Formula & System & Theory & Remark & Excess stress per surface in the direction of the 5.01 Å cell edge (positive values tensile) [N/m] & Excess in-plane normal force per unit width per face perpendicular to the 5.01 Å cell edge (positive in tension) [N/m] & Absolute off-diagonal in-plane component of the excess stress tensor per face, with one axis along the 5.01 Å cell edge [N/m] \\
\hline
Pca2_1 HfO$_2$ (101) slab in vacuum (8 cation layers) & polarization along c, NH$_3$ adsorbed on both sides, 1 per side per 36 Å² surface cell & r2SCAN+rVV10 & not checked against measurements; includes the effect of the field from its faces' net charge; it may have no barrier to the lower form; only metastable & -3.02 & 1.52 & 0.63 \\